wurtzite AlN containing 8.33 at.% indium relative to total cations, (0001) film biaxially strained by +1%, one Al$_{44}$In$_4$N$_{48}$ SQS, P reversal in 48 f.u., lowest path found, path unconstrained by GGA-PBEsol (remark: not checked against measurements) → barrier height for polarization switching 87.1 meV per formula unit
polar orthorhombic (Pca21) ZrO2, (111) film at -1% biaxial strain, uniform polarization reversal with oxygen crossing the cation planes, through Pbcm by r2SCAN+rVV10 (remark: not checked against measurements) → barrier height for polarization switching 123.8 meV per formula unit, spontaneous polarization P$_s$ (half the switched charge along c) 65.2 μC cm⁻², out-of-plane component of the spontaneous polarization (P$_s$) 38.5 μC cm⁻²
Ba-doped polar orthorhombic HfO$_2$ (Pca2₁) with Ba on 3.12% of cation sites and charge-compensating vacancies on 1.56% of O sites, (001) epitaxial film, biaxial strain of +2%, alloy modelled by one Hf$_{31}$BaO$_{63}$ SQS, spatially uniform switching by oxygen transit through the metal planes, via Pbcm by HSE06 on r2SCAN+rVV10 geometries (remark: not checked against measurements) → barrier height for polarization switching 197.9 meV per formula unit
polar orthorhombic (Pca21) HfO2 with In on 6.25% of the cation sites and Ta on 6.25% of the cation sites, stress-free, one quasi-random Hf28In2Ta2O64 cell, uniform polarization reversal through the tetragonal structure by DFT-LDA (remark: not checked against measurements) → barrier height for polarization switching 75.8 meV per formula unit, energy difference between the reversed and initial states at fixed dopant positions -1.6 meV per formula unit, spontaneous polarization P$_s$ (half the switched charge along c) 56.6 μC cm⁻²
wurtzite GaN containing 4.17 at.% erbium relative to total cations, stress-free, single Ga$_{46}$Er$_2$N$_{48}$ special quasirandom structure, lowest-barrier path found without constraints for polarization reversal in 48 formula units by GGA-PBEsol (remark: not checked against measurements) → barrier height for polarization switching 106.1 meV per formula unit
wurtzite Ga$_{0.75}$Sc$_{0.25}$N containing 2.08 at.% lanthanum relative to total cations, stress-free, single Ga$_{35}$Sc$_{12}$LaN$_{48}$ special quasirandom structure, lowest-barrier path found without constraints for polarization reversal in 48 formula units by DFT-LDA (remark: not checked against measurements) → barrier height for polarization switching 94.8 meV per formula unit
Bi-doped polar orthorhombic HfO$_2$ (Pca2₁) with Bi on 6.25% of cation sites and charge-compensating vacancies on 1.56% of O sites, fully relaxed, one Hf$_{30}$Bi$_2$O$_{63}$ SQS, uniform switching through the tetragonal P4_2/nmc structure by DFT-LDA (remark: not checked against measurements; the tetragonal structure is distorted) → barrier height for polarization switching 79.4 meV per formula unit, energy difference between the reversed and initial states at fixed dopant positions 43.6 meV per formula unit, spontaneous polarization P$_s$ (half the switched charge along c) 50.8 μC cm⁻²
polar orthorhombic (Pca21) HfO2 with Ca on 3.12% of the cation sites and compensating vacancies on 1.56% of the O sites, (111) film at -1% biaxial strain, one quasi-random Hf31CaO63 cell, lowest unconstrained path found for polarization reversal in 32 formula units by r2SCAN+rVV10 (remark: not checked against measurements) → barrier height for polarization switching 40.8 meV per formula unit